formula	symmetry	system	method	formation energy per atom [eV per atom]
MgAl2Se4	Fd-3m	-	r2SCAN+rVV10	-1.12
CsMnBr4	P4/mbm	-	r2SCAN+U+rVV10	-1.22
rhombohedral GaBH4	R3m, no. 160	-	r²SCAN	0.09
cubic NiRhBe2	Fm-3m, no. 225	no spin	r²SCAN	-0.60
hexagonal CaCu3Zn2	P6/mmm, no. 191	-	r²SCAN	-0.20
La3AlS6	Pnn2	-	r²SCAN	-2.20
monoclinic TaC2O4	C2/m, no. 12	-	r2SCAN+rVV10	-1.72
tetragonal CaCuF4	I4/mcm, no. 140	-	r2SCAN+rVV10	-3.09
hexagonal LiRh6Si4	P-6m2, no. 187	-	r²SCAN	-0.81
monoclinic CaI2·2H2O	C2/m, no. 12	-	rev-vdW-DF2	-1.26
trigonal Li2Ag3H	P-3m1, no. 164	-	optB86b-vdW	-0.19
AlB2-type silver diboride	-	-	r²SCAN	0.52